Computed values

At the r2SCAN meta-GGA level, Zr2F (space group P-3m1) shows a net moment of 0.00 μB per atom. At the HSEsol level, Mg23HgZn8Te32 (space group P-42m) shows a net moment of 0.00 μB per atom. At the r2SCAN meta-GGA level, CoTe7S7O29(SO3) (space group P1) (remark: the magnetic order is undecided) shows a net moment of 0.06 μB per atom. At the HSEsol level, Cd2SnSiAs4 (space group I-4) shows a net moment of 0.00 μB per atom. At the r2SCAN meta-GGA level, V6IrGa (space group Pm-3) shows a net moment of 0.00 μB per atom. According to HSE06 hybrid DFT, YTa7O19 (space group P-6c2) has a net moment of 0.00 μB per atom. At the r2SCAN+D4 level, hexagonal Ge2Sb2Te5 (space group P-3m1) shows a net moment of 0.00 μB per atom. At the r2SCAN meta-GGA level, LiCu2P2 (space group I4/mmm) shows a net moment of 0.00 μB per atom.